| crystal | case | theory | unit-cell parameter a [angstrom] | lattice parameter b [angstrom] | c-axis length [angstrom] | average bond length at the dopant site (6 nearest neighbors) [angstrom] | volume change per atom [%] |
|---|---|---|---|---|---|---|---|
| ramsdellite-type titania | point defect Gd_Ti, on 1 of 8 sublattice sites | DFT (PBEsol) | 9.787 | 3.021 | 4.796 | 2.219 | 4.622 |